Computed values

compound  symmetry  method  remark  hole mass (harmonic mean over directions) [m_e]
monoclinic Zn$_2$CaSrTe$_2$O$_{10}$  No. 5  r2SCAN  doubtful  2.030